r²SCAN on r²SCAN+rVV10 geometries predicts that a surface Mo atom (bonded to 10 Mo, and to Mo and Cl of the adsorbate; level with the adsorbate-free surface's top heavy atom; one of 3 alike) beside the adsorbed product of the step MoCl5 → MoCl4* + Cl* on bare Mo(110) slab (adsorbate coverage of 0.89 per nm²) (remark: the product may have lower forms) has a Bader charge of Mo (ground state) of 0.19 e, a Bader charge of Mo (with the core hole, counting its charge) of -0.27 e and a range of the initial-state Mo 3d5/2 shifts over the like atoms (highest less lowest) of 0.34 eV.